Simulation summary

According to DFT (r2SCAN), an extra Ni atom in amorphous GeO2 (charge +2, Fermi level at mid-gap, mean over cells' lowest sites) (remark: not checked against measurements; a learned potential made the glass) has a solution energy with respect to elemental bulk Ni of 0.24 eV and a dissolution energy with respect to a free Ni atom of -4.35 eV.
According to DFT (r2SCAN), Re incorporated on the Al sublattice in AlNi [Pm3̄m] (remark: not checked against measurements) has a defect formation energy of dissolved Re, chemical potentials fixed by bulk Re and bulk Al of 2.72 eV.
According to HSE06 on r2SCAN geometries, an extra Bi atom in porous organosilicate dielectric (SiCOH) with 2 CH3 : 3 Si (q = +2, midgap Fermi level, mean over the most stable site in each supercell) (remark: not checked against measurements; the glass is a bond-switching model) has a dissolution energy with respect to a free Bi atom of 2.55 eV.
At the RPBE on r2SCAN geometries level, Ag incorporated on the Ir sublattice in IrSi [Pnma] (chemical potentials bounded by the elemental phases or spontaneous vacancy formation, competing compounds not considered) (remark: not checked against measurements) shows a heat of solution of bulk silver at the Ir-rich limit of 1.44 eV and a heat of solution of bulk silver at the Si-rich limit of 0.12 eV.
According to DFT (r2SCAN), Ir incorporated on the Ta sublattice in Ta₂C [P3̄m1] (remark: not checked against measurements) has a defect formation energy of dissolved Ir, chemical potentials fixed by bulk Ir and bulk Ta of 2.03 eV.
According to HSE06 on r2SCAN geometries, an extra In atom in amorphous La2Si2O7 (charge +3, Fermi level at mid-gap, mean over cells' lowest sites) (remark: not checked against measurements; a learned potential made the glass) has a dissolution energy with respect to a free In atom of -1.36 eV.
According to PBEsol on r2SCAN geometries, Be incorporated on the Nb sublattice in NbN [P6̄m2] (remark: not checked against measurements) has a defect formation energy of dissolved Be, chemical potentials fixed by bulk Be and bulk Nb of 3.42 eV.
According to PBEsol on r2SCAN geometries, Si incorporated on the Nb sublattice in Al₃Nb [I4/mmm] (chemical potentials bounded by the elemental phases or spontaneous vacancy formation, competing compounds not considered) (remark: not checked against measurements) has a heat of solution of bulk silicon at the Nb-rich limit of 3.75 eV and a heat of solution of bulk silicon at the Al-rich limit of 2.05 eV.
According to RPBE on rescaled r2SCAN geometries, P at a vacancy trap on the Al sublattice of AlNi₃ [Pm3̄m] (P neighboring 12 Ni, incl. Al vacancy formation, μ_P from PH₃ with H₂ as product, μ_Al from pure Al) (remark: not checked against measurements; run without spin, though r2SCAN would give the crystal moments) has a solution energy E_sol excluding zero-point energy of 0.75 eV and a solution energy including r2SCAN zero-point energy of 0.55 eV.
At the PBEsol on r2SCAN geometries level, an Y atom inserted into amorphous Ni₅₅W₄₅ (relaxation started from the biggest holes in the network, averaged over sites) (remark: not checked against measurements; a learned potential made the glass) shows a solution energy with respect to elemental bulk Y of 0.70 eV.
According to PBEsol on r2SCAN geometries, Cd on N's site in Ta2N [P-31m] (the lowest of the inequivalent sites) (remark: not checked against measurements) has a solution energy of Cd relative to bulk Cd and N₂ of 10.47 eV.
According to optB86b-vdW on r2SCAN geometries, Zr incorporated on the Si sublattice in Mo₃Si [Pm3̄n] (remark: not checked against measurements) has a defect formation energy of dissolved Zr, chemical potentials fixed by bulk Zr and bulk Si of 2.44 eV.
At the DFT (r2SCAN) level, Sb on N's site in TaN [P-6m2] (rich limits set by the pure elements or spontaneous vacancies, ignoring other compounds) (remark: not checked against measurements) shows a heat of solution of bulk antimony at the Ta-rich limit of 8.72 eV and a heat of solution of bulk antimony at the N-rich limit of 11.37 eV.
According to optB86b-vdW on r2SCAN geometries, Be incorporated on the Si sublattice in RhSi [Pnma] (chemical potentials bounded by the elemental phases or spontaneous vacancy formation, competing compounds not considered) (remark: not checked against measurements) has a heat of solution of bulk beryllium at the Rh-rich limit of -0.49 eV and a heat of solution of bulk beryllium at the Si-rich limit of 1.08 eV.
According to DD-PBE0 on r2SCAN geometries, an Co atom inserted into amorphous La₂O₃ (q = +1, midgap Fermi level, mean over the most stable site in each supercell) (remark: not checked against measurements; a learned potential made the glass; the glass settled further in some cells; this method may prefer other sites) has a dissolution energy with respect to a free Co atom of -3.96 eV.
At the DD-PBE0 on r2SCAN geometries level, an Ru atom inserted into amorphous TiSi₂O₆ (charge state q = 0, lowest-energy site per supercell, averaged over supercells) (remark: not checked against measurements; a learned potential made the glass) shows a dissolution energy with respect to a free Ru atom of -1.76 eV.
At the PBEsol on r2SCAN geometries level, an interstitial Ta in organosilicate glass (SiCOH) with CH₂ making up a quarter of the inter-silicon bridges (q = +2, midgap Fermi level, mean over the most stable site in each supercell) (remark: not checked against measurements; the glass is a bond-switching model) shows a solution energy with respect to elemental bulk Ta of 6.12 eV and a dissolution energy with respect to a free Ta atom of -2.81 eV.
At the DFT (r2SCAN) level, Hf incorporated on the Co sublattice in CoSi₂ [Fm3̄m] (chemical potentials bounded by the elemental phases or spontaneous vacancy formation, competing compounds not considered) (remark: not checked against measurements) shows a heat of solution of bulk hafnium at the Co-rich limit of 3.01 eV and a heat of solution of bulk hafnium at the Si-rich limit of 1.78 eV.
At the PBE0-D3(BJ) on r2SCAN+rVV10 geometries level, one NO molecule in glassy As₂Se₃ (lowest-energy site in one cell, centered 3.03 Å from the nearest atom of the pristine glass, shortest contact N–As 2.83 Å) (remark: not checked against measurements; a learned potential made the glass; the search can miss sites where the gas takes an electron or reacts) shows a solution energy (relative to the free gas, negative if bound) of -0.21 eV.
At the RPBE on r2SCAN geometries level, Zn incorporated on the B sublattice in TiB₂ [P6/mmm] (chemical potentials bounded by the elemental phases or spontaneous vacancy formation, competing compounds not considered) (remark: not checked against measurements; may not be converged with the cell's size) shows a heat of solution of bulk zinc at the Ti-rich limit of 2.60 eV and a heat of solution of bulk zinc at the B-rich limit of 4.16 eV.
At the RPBE on rescaled r2SCAN geometries level, a Cl interstitial defect in Ti₂N [P4₂/mnm] (lowest-energy site, Cl referenced to gas-phase Cl₂) (remark: not checked against measurements; the lowest interstitial has a host atom off its site, which may take a high barrier to reach; in the undisturbed crystal it would dissolve less, bind to vacancies more strongly and perhaps move faster) shows a solution energy E_sol excluding zero-point energy of 2.12 eV and a solution energy including r2SCAN zero-point energy of 2.18 eV.
According to r2SCAN on r2SCAN+rVV10 geometries, one Xe atom in glassy TiSi₂O₆ (lowest-energy site in one cell, centered 3.06 Å from the nearest atom of the pristine glass, shortest contact Xe–O 3.22 Å) (remark: not checked against measurements; a learned potential made the glass) has a solution energy (relative to the free gas, negative if bound) of 0.12 eV.
At the optB86b-vdW on r2SCAN geometries level, Ag incorporated on the Ta sublattice in TaTiN₂ [I4₁/amd] (atomically ordered alloy) (remark: not checked against measurements) shows a defect formation energy of dissolved Ag, chemical potentials fixed by bulk Ag and bulk Ta of 4.53 eV.
At the optB86b-vdW on r2SCAN geometries level, Y on Si's site in WSi2 [I4/mmm] (remark: not checked against measurements; may not be converged with the cell's size) shows a defect formation energy of dissolved Y, chemical potentials fixed by bulk Y and bulk Si of 3.08 eV.